Simulation summary

rhombohedral TlOsO$_3$(10$\bar{1}$1) slab (R$\bar{3}$), slab thickness = 9.0 Å / r2SCAN meta-GGA / γ$_{surf}$ 0.44 J m⁻²
monoclinic Au$_4$Ca$_3$Ge$_2$(001) slab (C2/m), slab thickness = 15.9 Å / r2SCAN+SOC (remark: doubtful: it includes the strain energy of another functional's geometry) / γ$_{surf}$ 0.67 J m⁻²